At the WC level, MgZnSe2 (P3m1) (-3% uniaxial strain along [0001]) shows an energy relative to the unstrained cell of 4.620 meV/atom and a uniaxial stress, positive in tension of -1.892 GPa.